{"compound": "(0001) surface of β-Si₃N₄ bearing 6.0 NH₂ and 6.0 NH per square nanometer", "system": "band of the antisymmetric C-H stretch of CH3 bonded to N (the lower in wavenumber of 2 such; one mode per cell) at the reacting site after the step N-H* + SiMe2(NMe2)2 → N-SiMe(NMe2)2* + CH4, 1.5 nm² supercell", "method": "r²SCAN+rVV10", "remark": "such values missed their lab check in r2SCAN+rVV10; the product may have lower forms", "band position (harmonic approximation) [1/cm]": 2992, "Morse-corrected vibrational frequency [1/cm]": 2854, "harmonic frequency ω of the deuterated analog (D for H) [1/cm]": 2212}
{"compound": "otherwise H-covered Si(001)-2×1", "system": "band of the wag of BH2 bonded to Ge and Si (mixed with the Ge-B stretch of BH2 bonded to Ge and Si; bend of SiH bonded to B and two Si; the lower in wavenumber of 2 such; one mode per cell) at the reacting site after the step BH3(g) → BH2* + H* (at the two atoms of one dimer (bare Si and bare Ge)), 2.4 nm² cell", "method": "r²SCAN+rVV10", "remark": "the product may have lower forms", "band position (harmonic approximation) [1/cm]": 607}
{"compound": "α-cristobalite SiO2(101) with 4.9 NH2 per nm²", "system": "gain peak (mostly the antisymmetric C-H stretch of CH3 bonded to Si) in the infrared difference spectrum (after less before, reacting groups only, field normal to the surface, 20 cm-1 line width) of the step N-H* + SiMe3(NMe2) → N-SiMe3* + HNMe2, 1.6 nm² cell", "method": "r²SCAN+rVV10", "remark": "such values missed their lab check in r2SCAN+rVV10; one of several forms of this termination; the product may have lower forms", "band position (harmonic approximation) [1/cm]": 3096}
{"compound": "hydroxylated α-Al₂O₃(0001) (15.3 bridging OH/nm²)", "system": "band of the O-H stretch of hydrogen-bonded OH bonded to two Al (the higher in wavenumber of 2 such; one mode per cell) at the reacting site after the step O-H* + SiMe3(NMe2) → O-SiMe3* + HNMe2, 1.4 nm² supercell", "method": "r²SCAN+rVV10", "remark": "such values missed their lab check in r2SCAN+rVV10; the product may have lower forms", "band position (harmonic approximation) [1/cm]": 3779, "harmonic frequency ω of the deuterated analog (D for H) [1/cm]": 2752}
{"compound": "monoclinic HfO₂", "space_group": "#14", "system": "carbon on the oxygen site next to strontium on the hafnium site (C_O–Sr_Hf), charge -1, at a 3-fold site of O, C1 symmetry, local vibrational mode: the only one, mainly a stretch of O-C", "method": "RPBE at r²SCAN's lattice", "remark": "its lab check passed, but had no case like this", "harmonic wavenumber ν̃ [1/cm]": 871}
{"compound": "4H-SiC", "space_group": "#186", "system": "titanium on the silicon site next to an interstitial nitrogen atom (Ti_Si–Nᵢ), 4H polytype, charge -1, Cs symmetry, local vibrational mode: the 2nd highest of 4, an asymmetric Si-N-Ti stretch", "method": "RPBE at r²SCAN's lattice", "harmonic wavenumber ν̃ [1/cm]": 1004}